Computed values

- 4H-carborundum, Sc<sub>Si</sub>-F<sub>C</sub>, 4H polytype, charge +1, spin 1/2, on the hexagonal site of C and the quasi-cubic site of Si, about Cs symmetry, nucleus: Sc with 4 C at 2.08 to 2.94 Å and 1 F at 2.12 Å, part of the defect, 3.0 Å from the atom with the most spin: r²SCAN on HSE06 geometries atomic spin population (Voronoi partitioning) 0.098 electrons
- ferroelectric orthorhombic hafnium(IV) oxide, Vac<sub>O</sub>-Sc<sub>Hf</sub>, charge +2, spin 1/2, on the O site with 3 Hf at a mean 2.10 Å, about C1 symmetry, nucleus: Hf with 7 O at 2.09 to 2.20 Å, 2.15 Å from the atom with the most spin: PBEsol on HSE06 geometries (remark: the electron may be partly the host's own) atomic spin population (Voronoi partitioning) -0.009 electrons